an O vacancy near the interface of amorphous Al2O3 on monolayer WSe2, 1.7 Å into the amorphous Al2O3 from interface 1, at a site bonded to 3 Al | TASK (remark: one site in one model; not converged with the cell's size; a lower structure may be missing; the same calculation in HSE06 missed its lab check) | Fermi level at the +2/0 charge-state crossover, relative to the monolayer WSe2 VBM 0.26 eV
N vacancy with added F near the interface of h-BN on monolayer WSe2, 1.9 Å into the h-BN from interface 1 | HSE06+D3(BJ) (remark: one site in one model; one charge is only metastable; includes a wider rearrangement of the stack; its depth differs with its charge; this method missed its lab check) | Fermi level at the +1/0 charge-state crossover, relative to the monolayer WSe2 VBM -0.44 eV